Calculated properties

With r2SCAN meta-GGA, we obtain for Cs2RbAsF6 (space group Fm-3m) a calculated width of the largest electronic gap close to EF of 4.896 eV and a calculated HOMO-LUMO gap of 4.896 eV.